First-principles data

Task: estimate the harmonic transition-state theory on optB88-vdW//rev-vdW-DF2 result for AlH(CH$_3$)$_2$* → Al(CH$_3$)$_2$* + H* on Sc-precovered Al/Sc-terminated Al$_3$Sc(111) (10.3 Sc/nm²) (slab cell with a surface area of 1.16 nm²) (remark: the same calculation in rev-vdW-DF2 missed its lab check on clean surfaces' barriers).
Answer: log10 of the reaction probability per collision from the gas (300 °C) 0.0